Computed values

Formula, Space group, Case, Theory, Mean transverse strain ε_trans [%]
Ni₆BSi₂, "P-62m, no. 189", +1.6% uniaxial strain along [0001], PBEsol, -0.620
Zr2CN, P4/mmm, -1.5% uniaxial strain along [001], PBEsol, 0.269